{"compound": "ZrCp(NMe2)3 adsorbed on bare monoclinic HfO2(-111)", "system": "coverage 0.76 × 10¹⁴ cm⁻², molecular state", "method": "r2SCAN+rVV10", "net charge of the adsorbed species by Bader partitioning [e]": 0.08, "vacuum level shift upon adsorption [eV]": -0.71}
{"compound": "bare (110) face of RuAl", "system": "C atom (in C4H9S; bonded to 2 H, C and S) of reacted BuSH (split into C4H9S (on Ru) and H (on Ru)), surface coverage 1.00 nm⁻²", "method": "RPBE ΔSCF on r2SCAN+rVV10 geometries", "remark": "its lab check passed, but had no case like this; other products may be lower", "carbon 1s electron binding energy below the Fermi level after calibration against a single experimental peak [eV]": 284.48}
{"compound": "gaseous Hf(NMe2)2(OH)", "system": "name: bis(dimethylamido)(hydroxo)hafnium", "method": "ωB97X-D3(BJ)", "Hirshfeld partial charge on hafnium [e]": 0.56, "Hirshfeld charge per dimethylamido ligand [e]": -0.16, "total Hirshfeld charge on the hydroxido ligand [e]": -0.23, "Hirshfeld Nα − Nβ for the Hf atom": 0.94, "Hirshfeld spin population on each NMe2 ligand": 0.02, "OH ligand Hirshfeld spin population": 0.02}
{"compound": "conversion of adsorbed MoBr2 and adsorbed hydrogen into adsorbed MoBr and adsorbed HBr on Mo(110)", "method": "r2SCAN+rVV10//rev-vdW-DF2", "remark": "this method puts whole depositions too far uphill", "surface reaction energy ΔE, each adsorbate in its own cell [eV]": 2.63}